Calculated properties

We ran DFT (LDA) on an NbOI2-type monolayer of NbOFCl (F above, Cl below) (in a form with no polar shift, on its own relaxed lattice) (remark: not checked against measurements; it has no polar well) and found that its total energy with respect to the polar structure is -0.01 meV per 8-atom cell.
We ran r²SCAN ΔSCF on HSE06 geometries on an O atom (bonded to 3 Al at 1.82 to 1.87 Å; 2.0 Å from the defect's centre; 1.3 Å into the amorphous Al2O3 from the interface) at an O vacancy (charge +2; 0.6 Å into the amorphous In3GaZn2O8 from the interface) in a stack of amorphous Al2O3 on amorphous In3GaZn2O8 (remark: atoms' shifts narrowly missed their lab check; one small model of the interface; includes a wider rearrangement of the stack; atoms move off their sites) and found that its oxygen 1s binding energy minus its average over the interior of the amorphous Al2O3 lacking the defect is 1.24 eV.
We ran ωB97M-V//ωB97X-D3(BJ) on the gas-phase dissociative electron attachment e⁻ + Ti(NHtBu)(OMe)3 → Ti(OMe)3⁻ + NHtBu (remark: not checked against measurements) and found that its 0 K thermochemical threshold energy is 3.09 eV.
When a Cr substitutional on Dy in cubic Dy2O3 (on the 8a site with 6 O neighbours at a mean 2.28 Å) is calculated with DFT-HSE06 (remark: less sure for a partly filled d or f shell; the host's gap may be too narrow; this method missed its lab check), the (+2/+1) defect level above the top of the valence band is 0.49 eV, the (+2/+1) defect level below the bottom of the conduction band is 4.97 eV, the (+1/0) defect level above the top of the valence band is 1.44 eV, the (+1/0) defect level below the bottom of the conduction band is 4.02 eV, the (0/−1) defect level above the top of the valence band is 4.43 eV and the (0/−1) defect level below the bottom of the conduction band is 1.03 eV.
When the gas-phase ligand exchange MoO2(acac)2 + SiH3N(CH3)2 → MoO2(N(CH3)2)(acac) + SiH3OC(CH3)(CHC(CH3)(O)) (acac: acetylacetonate) is calculated with r²SCAN-D4//ωB97X-D3(BJ) (remark: not checked against measurements), the enthalpy of the singlet transition state for step 2 of 2 relative to the separated reactants at 298 K is 26.2 kJ/mol.
We ran r²SCAN ΔSCF on r²SCAN+rVV10 geometries on an O atom (in C5H15N2O3Sn; bonded to C and O) of the adsorbed product of the step O-SnMe(NMe2)2* + O3 → O-Sn(NMe2)2(OOOMe)* (earlier: SnMe(NMe2)3 binds at O-H and loses NMe2 as HNMe2) on (101) surface of α-cristobalite SiO2 with a single-silanol density of 4.9 nm⁻² (coverage 0.61 per nm²) (remark: not checked against measurements; the product may have lower forms) and found that its O 1s binding energy shift relative to O bonded to O in gas-phase O3 is -2.07 eV, its initial-state component of the O 1s binding-energy shift with respect to O bonded to one other O in the free O3 molecule is -0.33 eV and its final-state contribution to the O 1s core-level shift relative to O bonded to O in gas-phase O3 is -1.74 eV.
When S_i at the core of the undissociated screw dislocation in cubic Si (No. 227) (Burgers vector 1/2⟨110⟩, line along ⟨110⟩, core structure: glide set, reconstructed with a double period, one defect per 15.4 Å of line) is calculated with DFT-r2SCAN (remark: this method missed its lab check), the segregation energy to the dislocation for charge state 0, sign chosen so that positive means attraction is 2.94 eV.
When Zn solute in orthorhombic Si2Zr (No. 63) (rich limits set by the pure elements or spontaneous vacancies, ignoring other compounds) is calculated with DFT-r2SCAN (remark: not checked against measurements), the activation energy for interstitial diffusion at equilibrium under Zr-rich conditions, referenced to the most stable site is 4.33 eV and the activation energy for interstitial diffusion at equilibrium under Si-rich conditions, referenced to the most stable site is 3.54 eV.
We ran RPBE//rev-vdW-DF2 on the reaction Ni(CH2CHCH2)(Cp)* → Ni(Cp)* + CH2CHCH2* on Si-terminated NiSi2(111) precovered with 15.6 Si per nm² (1.15 nm² cell) (remark: the surface itself rearranges; the layer rearranges into a lower form than its reference; the barrier may be far too high, as the path may not begin at the reactant's lowest pose; the path may rise further; only an estimate, as no saddle converged) and found that its activation barrier relative to the adsorbed reactant is 1.08 eV.
When randomly placed interstitial F atoms in Ta (Im-3m) (12.0 per 100 lattice sites, atoms at rest, averaged over directions) is calculated with LDA + Kubo-Greenwood on PBEsol geometries (remark: not checked against measurements; not fully relaxed), the residual electrical resistivity is 71.1 μΩ·cm and the specific residual resistivity of the defects ρ0/c is 5.9 μΩ cm per % of sites.
We ran ωB97M-V/SMD//B3LYP-D4 on the aqueous Ge(OH)3-SiH3 + NH2O⁻ reaction (Ge–Si cleavage, SiGe cluster model) (3 further explicit waters, etchant at 1 mol/L, associative path) (remark: this method missed its lab check) and found that its relative Gibbs energy of the post-reaction complex (25 °C, separated reactants as zero) is -38.6 kJ/mol.
When a shorted capacitor of polar (Pca21) ZrO2 (111) between Ru(0001) electrodes (6 cation planes thick, hcp Ru strained to fit the film, abrupt single-domain model, polarization counted from cubic fluorite, with 1/2 O added for each outermost cation at its top interface, polarized away from the top interface, at the interface that the polarization points away from) is calculated with r²SCAN+rVV10 (remark: not checked against measurements), the d(outermost film cations–first electrode plane) is 3.19 Å, the buckling Δz of the first electrode plane is 0.26 Å, the area-normalized Bader charge of the adjacent half-electrode is 5.00 e/nm², the ⟨q_Bader⟩ of the film's outermost O atoms is -1.18 e and the maximum height of the film's O atoms above its outermost cation plane is 2.09 Å.
We ran rev-vdW-DF2 on TaCp(NH) adsorbed on N-terminated ε-TaN(10-11) and found that its Ta–N bond length in the adsorbate is 2.25 Å.
We ran optB88-vdW//rev-vdW-DF2 on the transfer of one hydrogen atom from HCOOH* to the surface, leaving HCOO*, on Rh(211) initially covered with 1.7 EtCp groups/nm² (1.78 nm² cell) (remark: the same calculation in rev-vdW-DF2 missed its lab check on clean surfaces' barriers; the clean surface's cell may differ in width) and found that its transition-state energy relative to that on the clean surface, both referenced to the gas phase is -0.16 eV.
We ran r²SCAN ΔSCF on r²SCAN+rVV10 geometries on a surface O atom (bonded to 2 H and La; donating an H bond to O; 0.7 Å above the adsorbate-free surface's top heavy atom) beside reacted SiHCl3 (split into Cl2HSi (on O) and Cl (on La)) on hydroxylated (0001) surface of hexagonal La2O3 with 10.0 OH groups per nm² (coverage 0.83 per nm²) (remark: its lab check passed, but had no case like this; one of several forms of this termination; the surface is metastable, as it has a lower form; the substrate's O line converged slowly; other products may be lower; a little less sure, as it converged slowly) and found that its O 1s relative binding energy (substrate line set to zero) is 4.06 eV and its relaxation contribution to the O 1s chemical shift with respect to the substrate peak is 2.15 eV.
We ran rev-vdW-DF2 on the reaction Al(N(CH3)2)(acac)* → Al(N(CH3)2)* + acac* on Al/Cu-terminated θ-CuAl2(101) (acac: acetylacetonate) (remark: DFT didn't follow the whole path) and found that its Al–O distance in the transition state, breaking bond is 2.64 Å, its abs(ν_imag) at the TS, rigid slab is 35 cm-1, its net QTAIM charge on the adsorbate in the transition state is -1.17 e and its ZPE difference between transition state and initial state is -0.02 eV.